First-principles data

Compound & Functional & Remark & Result \\
\hline
amorphous Ge$_{2}$S$_{3}$ & DFT (r2SCAN) & a learned potential made the glass & static dielectric constant 10.1 \\
amorphous indium tin silicon germanium oxide (In$_{0.46}$Sn$_{0.31}$Si$_{0.17}$Ge$_{0.06}$O$_{1.77}$) & r2SCAN with HSE06's shift & a learned potential made the glass & calculated Tauc gap 2.63 eV; refractive index at 633 nm 1.954 \\
amorphous Ge28Te62Se10 & r2SCAN with HSE06's shift & a learned potential made the glass; this method failed a lab check: Tauc gap, between like materials & calculated Tauc gap 0.663 eV \\
amorphous ITZO (Sn:In:Zn = 53:35:12) & DFT (r2SCAN) & a learned potential made the glass & static dielectric constant 14.8 \\
amorphous Si$_{0.224}$B$_{0.776}$:H (33 at.% H, density 1.622 g/cm³) & r2SCAN+rVV10 & a learned potential made the glass & Young's modulus 62.9 GPa; mean coordination 5.54; mean bond length 1.876 Å; formation energy 0.0816 eV/atom; pressure -0.36 GPa \\
amorphous hafnium tantalum lanthanum oxide (Hf$_{0.88}$Ta$_{0.07}$La$_{0.05}$O$_{2.01}$) & DFT (r2SCAN) & a learned potential made the glass & static dielectric constant 18.8 \\
amorphous SiYMgBaON (20.6 at.% Si, 7.7 at.% Y, 7.3 at.% Mg, 4.9 at.% Ba, 48.8 at.% O and 10.7 at.% N) & DFT (r2SCAN) & a learned potential made the glass & static dielectric constant 10.4 \\
amorphous Si60Al40 oxynitride with 40% N & hybrid DFT (HSE06) & a learned potential made the glass & calculated gap with tail states 4.61 eV \\
amorphous silicon lanthanum oxide (Si$_{0.94}$La$_{0.06}$O$_{1.97}$) & r2SCAN with HSE06's shift & a learned potential made the glass & refractive index at 633 nm 1.475 \\
amorphous Hf54Si46 oxide & r2SCAN+rVV10 & a learned potential made the glass & density 5.881 g/cm³; Young's modulus 97.5 GPa; mean coordination of the cations 5.11; mean bond length 1.927 Å; formation energy -3.32 eV/atom \\
amorphous AsTe & r2SCAN+rVV10 & a learned potential made the glass & density 5.349 g/cm³; Young's modulus 20.0 GPa; mean coordination 2.55; formation energy 0.122 eV/atom \\
amorphous indium tin tungsten magnesium oxide (In$_{0.69}$Sn$_{0.19}$W$_{0.07}$Mg$_{0.05}$O$_{1.675}$) & r2SCAN+rVV10 & a learned potential made the glass & density 6.638 g/cm³; Young's modulus 102 GPa; mean coordination of the cations 5.61; mean bond length 2.109 Å; formation energy -1.86 eV/atom \\
amorphous silicon aluminum oxide (Si$_{0.75}$Al$_{0.25}$O$_{1.875}$) & r2SCAN with HSE06's shift & a learned potential made the glass & calculated Tauc gap 6.78 eV; refractive index at 633 nm 1.490 \\
amorphous Se-Te-Ge-As (20 at.% Te, 17 at.% Ge and 6 at.% As, balance Se) & DFT (r2SCAN) & a learned potential made the glass & static dielectric constant 11.4 \\
amorphous silicon germanium phosphorus oxide (Si$_{0.8}$Ge$_{0.12}$P$_{0.08}$O$_{2.04}$) & DFT (r2SCAN) & a learned potential made the glass & static dielectric constant 4.05 \\
amorphous Ge20Se80 & a learned potential & - & density 3.975 g/cm³; number density 30.81 atoms/nm³; mean coordination 2.403 \\